Simulation summary

At the r2SCAN level, Zn3Al2S5Se (R3) (-1% biaxial strain in the (0001) plane) shows an ε_zz (z normal to the (0001) plane) of 0.496 %.